Within r2SCAN meta-GGA, the (100) SrBiO₂I surface (space group Cmcm) (d_slab = 11.7 Å) is found to have an EA of 4.20 eV.

Within DFT-LDA, the (110) CsTlClI surface (space group P4mm) (d_slab = 7.0 Å) is found to have an EA of 2.04 eV.

Within DFT (PBE), the (010) aluminum orthotantalate surface (space group Pbcn) (d_slab = 11.4 Å) is found to have an EA of 3.58 eV.

Within HSE06@PBE, the (112̄0) In₂PAs surface (space group P3m1) (d_slab = 8.4 Å) is found to have an EA of 3.70 eV.

A sheet of CrOBr (space group Pmmn) (1 layer) was studied in DFT-LDA, where its EA equals 4.88 eV.

A film with its surfaces parallel to the (110) planes of CdZnTe₂ (roughly 9 Å in thickness, outermost Te sites occupied by Se) was studied in DFT (PBEsol), where its EA equals 4.21 eV.

Within PW91, the (112̄0) PbSiC₂ surface (space group P3m1) (d_slab = 6.8 Å) is found to have an EA of 4.66 eV.

Within DFT (PBEsol), the (112̄0) TiSiC₂ surface (space group P6₃mc) (d_slab = 8.1 Å) is found to have an EA of 3.72 eV.

Within DFT (PBEsol), a film with its surfaces parallel to the (100) planes of In₃PAsSb (approximately 9 Å in thickness, {100}-oriented with respect to the parent tetragonal axes) is found to have an EA of 4.20 eV.

Within HSE06 hybrid DFT, the (11-20) surface of SrZn2As2 (space group P-3m1) (8.5 Å film) is found to have an EA of 2.79 eV.

the (100) TeSe₅ surface (space group C2) (d_slab = 10.5 Å) was studied in PBE0@PBE, where its EA equals 4.48 eV.

Within DFT (PBE), the (112̄0) Pb₂SSe surface (space group P3m1) (d_slab = 10.1 Å) is found to have an EA of 2.97 eV.

Within DFT (PBEsol), the (100) Si₂CGe surface (space group Pmn2₁) (d_slab = 8.5 Å) is found to have an EA of 4.50 eV.

A film with its surfaces parallel to the (100) planes of zirconium(IV) oxide (roughly 9 Å in thickness, outermost Zr sites occupied by Hf) was studied in DFT-LDA, where its EA equals 2.38 eV.

A 2D slab of W₃S₄Se₂ (space group Cm) (N = 2 layers) was studied in r2SCAN+rVV10 (remark: doubtful), where its EA equals 3.50 eV.

A sheet of CdMnBrCl3 was studied in DFT (PBE) (remark: doubtful), where its EA equals 4.29 eV.